Calculations on Ta2MnB2 [P4/mbm] with r2SCAN meta-GGA yield a K_0 of 257 GPa. With r2SCAN+rVV10, we obtain for the thallium scandium selenide Tl3ScSe3 [P21/m, #11] a K_0 of 25 GPa. Calculations on BCa3N3 [P4/mmm, #123] with r2SCAN+rVV10 yield a K_0 of 90 GPa. With r2SCAN meta-GGA, we obtain for the Sc-Pt-Al compound Sc2Pt3Al5 [Cmc21, #36] a K_0 of 133 GPa. With r2SCAN meta-GGA, we obtain for ZrSnSe4 [P-3m1] a K_0 of 24 GPa. With r2SCAN meta-GGA, we obtain for B2C6Ca [Cmmm, #65] a K_0 of 138 GPa. With r2SCAN+rVV10, we obtain for Ta3Ir5 [Cmmm] a K_0 of 320 GPa. Calculations on inverse perovskite La3NSn with r2SCAN meta-GGA yield a K_0 of 75 GPa. With r2SCAN meta-GGA, we obtain for orthorhombic PtSi [Pnma] a K_0 of 189 GPa. Calculations on the Zr-Ni-Ir compound ZrNiIr [Imma, #74] with r2SCAN meta-GGA yield a K_0 of 224 GPa. Calculations on the Fe-Co-Ga compound FeCo5Ga2 [P4/mmm, #123] with r2SCAN meta-GGA yield a K_0 of 189 GPa. Calculations on Ag3PS4 [Pmn21] with r2SCAN+rVV10 yield a K_0 of 54 GPa. Calculations on the silver selenide Ag8Se [Cmmm, #65] with r2SCAN+rVV10 yield a K_0 of 95 GPa. With DFT (PBEsol), we obtain for MnP-type iridium monosilicide a K_0 of 233 GPa. With r2SCAN meta-GGA, we obtain for the Zr-Ni-Zn compound ZrNi3Zn9 [C2/m, #12] a K_0 of 129 GPa. Calculations on As4STb5 [I4/m, #87] with r2SCAN meta-GGA yield a K_0 of 86 GPa.